Relaxed structures from a DFT study of SiHI adsorbed on Si-terminated HfSi(210) (axes b < c < a)

They can include metastable forms and reference structures, such as a clean host or a free molecule. Learned potentials proposed many of the starting structures, and made any amorphous part.

A slab (HHf24ISi25), relaxed in rev-vdW-DF2 with the first 20 atoms held:
51
Lattice="11.48 0 0 -4.7718 9.3161 0 0 0 22.5" pbc="T T F"
Si 0.788 1.233 6
Si 4.815 4.577 6
Si -1.598 5.891 6
Si 2.429 9.235 6
Hf 9.566 1.217 6.156
Hf 3.223 2.393 6.156
Hf 7.18 5.875 6.156
Hf 0.837 7.051 6.156
Hf 6.514 2.595 6.669
Hf 0.172 3.771 6.669
Hf 4.129 7.253 6.669
Hf -2.214 8.428 6.669
Si 4.923 0.411 6.825
Si 8.95 3.754 6.825
Si 2.537 5.069 6.825
Si 6.564 8.412 6.825
Si 2.329 3.303 8.543
Si 7.395 4.618 8.543
Si -0.057 7.961 8.543
Si 5.009 9.276 8.543
Hf 4.69 4.609 8.749
Hf 0.739 1.105 8.764
Hf -1.637 5.761 8.756
Hf 2.296 9.268 8.762
Hf 4.025 1.354 9.226
Hf 9.18 2.486 9.244
Hf 6.798 7.145 9.241
Hf 1.637 5.996 9.26
Si 4.068 7.178 9.348
Si 6.456 2.52 9.36
Si 0.078 3.756 9.395
Si -2.303 8.418 9.351
Hf 2.264 3.281 11.171
Hf 7.39 4.523 11.183
Hf -0.147 8.012 11.208
Hf 4.999 9.177 11.185
Si 4.971 3.313 11.336
Si -2.531 6.723 11.287
Si 2.593 7.956 11.33
Si -0.143 2.071 11.358
Hf 1.601 0.091 11.633
Hf 6.746 1.222 11.632
Hf 4.427 5.9 11.607
Hf -0.776 4.751 11.793
Si 3.994 1.212 12.048
Si 9.036 2.509 12.037
Si 1.759 5.746 12.04
Si 6.699 7.204 12.067
Si 0.423 7.105 13.583
I -1.027 5.086 14.688
H 1.39 7.118 14.736

A slab (HHf24ISi25), relaxed in rev-vdW-DF2 with the first 20 atoms held:
51
Lattice="11.48 0 0 -4.7718 9.3161 0 0 0 22.5" pbc="T T F"
Si 0.788 1.233 6
Si 4.815 4.577 6
Si -1.598 5.891 6
Si 2.429 9.235 6
Hf 9.566 1.217 6.156
Hf 3.223 2.393 6.156
Hf 7.18 5.875 6.156
Hf 0.837 7.051 6.156
Hf 6.514 2.595 6.669
Hf 0.172 3.771 6.669
Hf 4.129 7.253 6.669
Hf -2.214 8.428 6.669
Si 4.923 0.411 6.825
Si 8.95 3.754 6.825
Si 2.537 5.069 6.825
Si 6.564 8.412 6.825
Si 2.329 3.303 8.543
Si 7.395 4.618 8.543
Si -0.057 7.961 8.543
Si 5.009 9.276 8.543
Hf 2.301 9.267 8.748
Hf 0.753 1.103 8.751
Hf 4.686 4.611 8.75
Hf -1.651 5.771 8.767
Hf 4.028 1.335 9.233
Hf 9.177 2.493 9.236
Hf 1.639 6.001 9.238
Hf 6.793 7.144 9.246
Si 6.451 2.518 9.348
Si 0.083 3.771 9.371
Si 4.061 7.182 9.351
Si -2.311 8.423 9.404
Si -0.189 2.035 11.197
Hf 2.262 3.321 11.208
Hf 7.378 4.519 11.183
Hf -0.14 7.975 11.189
Hf 4.969 9.167 11.185
Si 4.97 3.301 11.331
Si 2.564 7.975 11.344
Si -2.546 6.745 11.371
Hf 6.74 1.226 11.614
Hf 4.335 5.885 11.617
Hf -0.816 4.73 11.677
Hf 1.556 0.101 11.801
Si 4.027 1.162 12.028
Si 1.587 5.876 12.047
Si 6.634 7.157 12.043
Si 9.028 2.513 12.056
H 2.2 3.226 13.293
Si 0.625 3.287 13.409
I 0.773 0.793 14.558

A slab (HHf24ISi25), relaxed in rev-vdW-DF2 with the first 20 atoms held:
51
Lattice="11.48 0 0 -4.7718 9.3161 0 0 0 22.5" pbc="T T F"
Si 0.788 1.233 6
Si 4.815 4.577 6
Si -1.598 5.891 6
Si 2.429 9.235 6
Hf 9.566 1.217 6.156
Hf 3.223 2.393 6.156
Hf 7.18 5.875 6.156
Hf 0.837 7.051 6.156
Hf 6.514 2.595 6.669
Hf 0.172 3.771 6.669
Hf 4.129 7.253 6.669
Hf -2.214 8.428 6.669
Si 4.923 0.411 6.825
Si 8.95 3.754 6.825
Si 2.537 5.069 6.825
Si 6.564 8.412 6.825
Si 2.329 3.303 8.543
Si 7.395 4.618 8.543
Si -0.057 7.961 8.543
Si 5.009 9.276 8.543
Hf -1.646 5.767 8.749
Hf 2.295 9.28 8.75
Hf 0.741 1.109 8.762
Hf 4.686 4.614 8.762
Hf 9.172 2.481 9.245
Hf 1.645 5.996 9.229
Hf 4.04 1.337 9.252
Si 0.074 3.761 9.341
Hf 6.786 7.146 9.253
Si 6.459 2.526 9.403
Si 4.062 7.189 9.351
Si -2.313 8.42 9.351
Hf 2.227 3.384 11.17
Hf 7.376 4.542 11.19
Hf -0.162 7.988 11.212
Hf 4.991 9.192 11.189
Si -0.141 2.085 11.345
Si 4.97 3.367 11.343
Si -2.553 6.728 11.326
Si 2.571 7.973 11.281
Hf 1.579 0.075 11.633
Hf -0.787 4.751 11.624
Hf 4.347 5.918 11.629
Hf 6.728 1.232 11.805
Si 3.887 1.332 12.005
Si 9.062 2.575 12.027
Si 1.618 5.857 12.046
Si 6.653 7.201 12.076
Si -0.139 9.019 13.581
I 6.954 0.781 14.676
H 3.891 0.172 14.802

A slab (HHf24ISi25), relaxed in rev-vdW-DF2 with the first 20 atoms held:
51
Lattice="11.48 0 0 -4.7718 9.3161 0 0 0 22.5" pbc="T T F"
Si 0.788 1.233 6
Si 4.815 4.577 6
Si -1.598 5.891 6
Si 2.429 9.235 6
Hf 9.566 1.217 6.156
Hf 3.223 2.393 6.156
Hf 7.18 5.875 6.156
Hf 0.837 7.051 6.156
Hf 6.514 2.595 6.669
Hf 0.172 3.771 6.669
Hf 4.129 7.253 6.669
Hf -2.214 8.428 6.669
Si 4.923 0.411 6.825
Si 8.95 3.754 6.825
Si 2.537 5.069 6.825
Si 6.564 8.412 6.825
Si 2.329 3.303 8.543
Si 7.395 4.618 8.543
Si -0.057 7.961 8.543
Si 5.009 9.276 8.543
Hf 0.742 1.101 8.761
Hf 4.69 4.614 8.752
Hf -1.638 5.76 8.752
Hf 2.297 9.273 8.759
Hf 4.026 1.354 9.231
Hf 9.181 2.486 9.249
Hf 6.791 7.146 9.241
Hf 1.637 5.994 9.254
Si 6.456 2.525 9.363
Si 0.08 3.749 9.366
Si 4.06 7.183 9.36
Si -2.301 8.416 9.352
Hf 2.263 3.287 11.167
Hf 7.39 4.526 11.188
Hf -0.151 8.011 11.213
Hf 4.999 9.182 11.19
Si -0.146 2.071 11.349
Si 4.967 3.318 11.341
Si -2.533 6.727 11.278
Si 2.59 7.973 11.341
Hf 1.605 0.095 11.632
Hf 6.754 1.238 11.637
Hf 4.417 5.905 11.622
Hf -0.774 4.747 11.713
Si 1.733 5.764 12.04
Si 4.002 1.208 12.056
Si 9.044 2.538 12.068
Si 6.695 7.208 12.066
Si 0.051 6.78 13.524
H -0.785 5.421 13.699
I 1.057 6.799 15.809

A slab (HHf24ISi25), relaxed in rev-vdW-DF2 with the first 20 atoms held:
51
Lattice="11.48 0 0 -4.7718 9.3161 0 0 0 22.5" pbc="T T F"
Si 0.788 1.233 6
Si 4.815 4.577 6
Si -1.598 5.891 6
Si 2.429 9.235 6
Hf 9.566 1.217 6.156
Hf 3.223 2.393 6.156
Hf 7.18 5.875 6.156
Hf 0.837 7.051 6.156
Hf 6.514 2.595 6.669
Hf 0.172 3.771 6.669
Hf 4.129 7.253 6.669
Hf -2.214 8.428 6.669
Si 4.923 0.411 6.825
Si 8.95 3.754 6.825
Si 2.537 5.069 6.825
Si 6.564 8.412 6.825
Si 2.329 3.303 8.543
Si 7.395 4.618 8.543
Si -0.057 7.961 8.543
Si 5.009 9.276 8.543
Hf 0.754 1.099 8.728
Hf 4.687 4.614 8.751
Hf -1.654 5.774 8.76
Hf 2.3 9.273 8.754
Hf 4.027 1.34 9.242
Hf 1.646 6.001 9.238
Hf 6.794 7.143 9.247
Hf 9.183 2.504 9.268
Si 0.081 3.767 9.345
Si 4.065 7.184 9.348
Si 6.451 2.527 9.361
Si -2.309 8.426 9.399
Si -0.158 2.055 11.153
Hf 2.232 3.338 11.183
Hf 7.367 4.534 11.192
Hf -0.145 7.996 11.196
Hf 4.978 9.158 11.172
Si 4.943 3.317 11.342
Si -2.533 6.74 11.379
Si 2.56 7.972 11.353
Hf 6.694 1.219 11.622
Hf 4.348 5.898 11.619
Hf -0.784 4.721 11.682
Hf 1.546 0.122 11.765
Si 3.993 1.186 12.053
Si 8.998 2.471 12.088
Si 1.605 5.863 12.062
Si 6.646 7.176 12.056
Si -0.972 3.207 13.867
I 0.688 1.201 14.505
H 9.693 3.048 15.13
